InNiPdSc (#216)
functional: r2SCAN
mean density of states in a window of roughly ±0.2 eV centred on EF: 0.537 states/eV per atom
mean Fermi speed: 5.792 10⁵ m/s

AgBr2Cs (#166)
functional: HSE12s
calculated bandgap energy: 3.74 eV

ClInS (#160)
functional: vdW-DF3-opt1
atomic volume: 27.0 Å^3/atom

Au3InSb2 (#139)
functional: PET-OMat-S (machine-learned potential)
atomic volume: 23.9 Å^3/atom

PtSrZn2 (#160)
functional: PET-OMat-S (machine-learned potential)
second-order elastic constant C44: 13.32 GPa
Poisson's ratio (Voigt–Reuss–Hill average): 0.331
vL (polycrystal): 3.251 km/s
transverse wave speed cT in a polycrystalline solid: 1.633 km/s
Debye temperature from elastic constants: 191.7 K

AgInZr (#194)
functional: HSE12s
remark: without LO-TO splitting
highest-frequency Γ mode without LO–TO splitting: 202 cm⁻¹

AgHfZr (#129)
functional: HSE03
mean density of states in a window of roughly ±0.2 eV centred on EF: 0.729 states/eV per atom

SeTiY (#129)
functional: HSE06
bulk modulus: 80 GPa